Computed values

Calculations on LaNpCl6 (space group P-6) with r²SCAN+rVV10 shifted to the HSE06 gap yield an ordinary index n_o at 589 nm (E ⊥ c) of 1.86 and a refractive index n_c at 589 nm of 1.90.

With r²SCAN+rVV10 shifted to the HSE06 gap, we obtain for HfS₆Ti₂ (space group #162) an ordinary index n_o at 589 nm (E ⊥ c) of 4.17 and a refractive index n_c at 589 nm of 3.53.

Calculations on Pb2GeBr6 (space group P-31m) with r²SCAN shifted to the HSE06 gap + SOC yield an ordinary index n_o at 589 nm (E ⊥ c) of 2.51 and a refractive index n_c at 589 nm of 2.38.

With r²SCAN+U shifted to the HSE06 gap, we obtain for Ca₂MoO₆U (space group #146) an ordinary index n_o at 589 nm (E ⊥ c) of 2.33 and a refractive index n_c at 589 nm of 2.32.